Computed values

siloxane-terminated α-quartz SiO₂(0001) surface, surface Si atom (bonded to 3 O, and to N of the adsorbate; 0.1 Å below the adsorbate-free surface's top heavy atom) beside the adsorbed product of the step SiMe3(NMe2) → SiMe3* + NMe2*, coverage 0.70 per nm² / r2SCAN+rVV10 (remark: the product may have lower forms) / minimum bond distance r_min(Si–O) 1.59 Å / d_max(Si–O) 1.73 Å / d(Si–N_ads) 1.72 Å